| Compound | System | Theory | Remark | Diffusion activation energy ED [eV] |
|---|---|---|---|---|
| one additional S atom incorporated in an amorphous Ti37Al27C36 matrix | in one cell, at the highest saddle of the easiest endless path, with nearby atoms Al 2.23, Al 2.33, Al 2.36, Ti 2.39, Ti 2.66 Å away, without zero-point energy | RPBE on rescaled r2SCAN geometries | not checked against measurements; the glass itself settled at a site, which makes this unsure; a most stable site has a host atom moved to another place, and a lower one may have been missed; for H in metallic glasses such barriers are mostly above the measured ones; a learned potential made the glass | 2.06 |
| an extra Ar atom in amorphous MoN | in one cell, at the highest saddle of the easiest endless path, with nearby atoms Mo 2.30, N 2.39, N 2.42, Mo 2.50, N 2.51 Å away, without zero-point energy | PBEsol on rescaled r2SCAN geometries | not checked against measurements; the glass itself settled at a site, which makes this unsure; a saddle's energy may be too low, if the glass itself settled; a most stable site has a host atom moved to another place, and a lower one may have been missed; for H in metallic glasses such barriers are mostly above the measured ones; a learned potential made the glass | 4.87 |
| one additional Ar atom incorporated in an amorphous Ta4N5 matrix | averaged over structural models, ZPE neglected | PBEsol on rescaled r2SCAN geometries | not checked against measurements; a cell of the glass isn't fully settled; the settled glass's own saddles weren't calculated, which makes the barrier unsure; a most stable site has a host atom moved to another place, and a lower one may have been missed; leaves out a cell with no converged saddle; for H in metallic glasses such barriers are mostly above the measured ones; a learned potential made the glass | 4.99 |
| one additional He atom incorporated in an amorphous Ru50Ta50 matrix | averaged over structural models, ZPE neglected | RPBE on rescaled r2SCAN geometries | not checked against measurements; a site's energy may be too low, if the glass itself settled; for H in metallic glasses such barriers are mostly above the measured ones; a learned potential made the glass | 1.40 |
| an extra F atom in amorphous W36Si14N50 | in one cell, at the highest saddle of the easiest endless path, with nearby atoms Si 1.76, W 2.05, N 2.25 Å away, without zero-point energy | RPBE on rescaled r2SCAN geometries | not checked against measurements; the glass itself settled at a site, which makes this unsure; a most stable site has a host atom moved to another place, and a lower one may have been missed; for H in metallic glasses such barriers are mostly above the measured ones; a learned potential made the glass | 4.01 |